Simulation summary

crystal  space group  case  functional  remark  result
W  Im-3m  ordered alloy with Pd on 1 of 16 W sites, neutral W15Pd cell of symmetry Pm-3m, in tension along [100], other stresses relaxed  DFT (r2SCAN)  -  lateral strain ε$_{lat}$ parallel to [010] at 15% axial extension -4.9 %; lateral strain ε$_{lat}$ parallel to [010] at 17.5% axial extension -5.9 %
monoclinic zirconia  -  Hf-Nb pair (HfZr–NbZr), charge -1, spin 1, about C1 symmetry, nucleus: Zr with 7 O at 2.07 to 2.26 Å, 3.43 Å from the atom with the most spin  r²SCAN on HSE06 geometries  -  N↑ − N↓ in the atom's Voronoi cell 0.013 electrons
unbroken Si–O bond near the interface of nitrided SiO$_2$ on (001) silicon  -  0.9 Å into the amorphous SiO2 from interface 1, total charge 0, reaction: among the atoms of Si-O + H2O, a step that breaks O-H and forms Si-O and O-H  r²SCAN + transition-state theory with a kT/h prefactor  one path at one site in one model; a more direct path may be much lower; a higher saddle may be missing; the reactants have a lower arrangement; not checked against measurements  log₁₀ of the forward reaction rate (s⁻¹) including zero-point energy at 125 °C -12.2; log₁₀ of the forward reaction rate (s⁻¹) including zero-point energy at 400 °C -1.7
Si (silicon)  -  Bi-C pair (BiSi–CSi), total magnetization (μB): 0 for q = +1, 1 for q = 0  hybrid DFT (HSE06)  such energies were too low in their lab check  vertical transition energy for radiative electron capture, initial charge state +1 0.18 eV; vertical absorption energy for exciting an electron from the defect at charge 0 to the conduction band 0.69 eV; vertical luminescence energy for valence-band hole capture, initial defect charge 0 0.45 eV; optical ionization energy (vertical) for hole detrapping from charge +1 0.96 eV
hydroxylated cubic bixbyite In$_2$O$_3$(111) at a bridging OH coverage of 3.4 per nm²  -  band of the antisymmetric Si-C stretch of CH3 bonded to Si (mixed with the rock of CH3 bonded to Si; one mode per cell) at the reacting site after the step O-H* + SiMe3(NMe2) → O-SiMe3* + HNMe2, 1.8 nm² per periodic cell  rev-vdW-DF2  not checked against measurements; the product may have lower forms  IR intensity per cell with the field normal to the surface 0.0 km/mol
interstitial O near the interface of Al2O3 on cation-terminated In0.5Ga0.5As(001)  -  6.0 Å into the In0.5Ga0.5As from interface 2, the lower cation-terminated (001) face of In0.5Ga0.5As against Al2O3, bonded to 1 As + 1 Ga + 1 In at charge +2, bonded to 2 Ga + 2 In at charge -2  HISS  one site in one model; one charge is only metastable; its depth differs with its charge; the same calculation in HSE06 missed its lab check  (+1/0) charge transition level above the VBM of In$_{0.5}$Ga$_{0.5}$As -0.03 eV; (0/-2) charge transition level above the VBM of In$_{0.5}$Ga$_{0.5}$As 1.33 eV
decomposition of SiICH3* into SiCH3* and I* over Si/Ti-terminated TiSi2(131) in the C54 phase (lattice constants ordered a < b < c)  -  -  harmonic transition-state theory on r²SCAN+rVV10//rev-vdW-DF2  the same calculation in rev-vdW-DF2 missed its lab check on barriers  log10 k$_f$(200 °C) in s⁻¹ 11.6; log10 k$_f$(300 °C) in s⁻¹ 11.7; log10 k$_f$(400 °C) in s⁻¹ 11.8; log10 of the site-normalized backward rate constant in s⁻¹ at unit coverages, 300 °C 2.1
a-SiO$_2$ surface at a coverage of 4.1 OH/nm²  -  loss peak (mostly the bend of CH bonded to two C and Ru) in the infrared difference spectrum (after less before, reacting groups only, field normal to the surface, 20 cm-1 line width) of the step O-H* + O-Ru(C5H5)* → (O)2Ru* + CpH (earlier: RuCp2 binds at O-H and loses Cp as CpH), 1.5 nm² per periodic cell  r²SCAN+rVV10  such values missed their lab check in r2SCAN+rVV10; one small patch, and a learned potential made the glass; the product may have lower forms  harmonic normal-mode frequency 1414 cm^-1